DFT results

r2SCAN molecular dynamics gives the recoil ejection of GeH2 from the surface of H-terminated Si0.5Ge0.5(100)-(2×1) (one H per dimer atom) after addition of 3.3 HF per nm² (GeH2 launched as a whole along the outward normal, its Ge having 2 bonds to surface Si and lying 3.16 Å below the outermost atom, 1.22 nm² surface cell, T = 0 K) (remark: not checked against measurements) an estimated kinetic energy of outward center-of-mass motion of escaped GeH2 for a recoil of 6.368 eV of 0.06 eV and an estimated kinetic energy of outward center-of-mass motion of escaped GeH2 for a recoil of 6.718 eV of 0.41 eV.